Computed values

We ran PET-OMAD-S (machine-learned potential) on BaAg2Ga (R-3m) and found that its lowest zone-centre optic mode frequency (negative when imaginary) is 31.68 cm-1.

We ran PET-MAD-S 1.6 (machine-learned potential) on Cu2HgSnTe4 (I-4) and found that its lowest zone-centre optic mode frequency (negative when imaginary) is 38.61 cm-1.

We ran PBEsol on SrPdAs (P-6m2) and found that its lowest zone-centre optic mode frequency (negative when imaginary) is 104.2 cm-1.

When V2MoFe (Fm-3m) is calculated with PBEsol, the lowest zone-centre optic mode frequency (negative when imaginary) is 228.2 cm-1.

We ran PBEsol on RuFe3Ga4 (P4/mmm) and found that its lowest zone-centre optic mode frequency (negative when imaginary) is 92.08 cm-1.

We ran PBEsol on CdCrSi4O10 (P4/ncc) and found that its lowest zone-centre optic mode frequency (negative when imaginary) is 13.79 cm-1.

When Nb2VAu2 (I4/mmm) is calculated with HSE06, the lowest zone-centre optic mode frequency (negative when imaginary) is 63.75 cm-1.

When Ca2RuCoSn4 (Amm2) is calculated with PBEsol, the lowest zone-centre optic mode frequency (negative when imaginary) is 71.61 cm-1.

We ran r2SCAN on antiperovskite Ba3SnO and found that its lowest zone-centre optic mode frequency (negative when imaginary) is 44.13 cm-1.

We ran SevenNet-0 (machine-learned potential) on CaInSeS (R3m) and found that its lowest zone-centre optic mode frequency (negative when imaginary) is 34.52 cm-1.

We ran PET-OMat-S (machine-learned potential) on RuCo (Pmma) and found that its lowest zone-centre optic mode frequency (negative when imaginary) is 140.2 cm-1.

We ran MACE-MPA-0 (machine-learned potential) on Ga3Al2P2Sb3 (I-4m2) and found that its lowest zone-centre optic mode frequency (negative when imaginary) is 49.67 cm-1.

We ran CHGNet 0.3.0 (machine-learned potential) on Ba3Mn2O3S4 (P6_3) and found that its lowest zone-centre optic mode frequency (negative when imaginary) is 41.03 cm-1.

When Pb3BeS4 (P4/mmm) is calculated with PET-MAD-S 1.6 (machine-learned potential), the lowest zone-centre optic mode frequency (negative when imaginary) is -363.0 cm-1.

We ran PET-OMat-S (machine-learned potential) on hcp Hf (P63/mmc) and found that its lowest zone-centre optic mode frequency (negative when imaginary) is 73.17 cm-1.

When Ga4AlAs5 (I-4) (ε_biax = +0.5% in the (001) plane) is calculated with r2SCAN, the lowest zone-centre optic mode frequency (negative when imaginary) is 96.66 cm-1.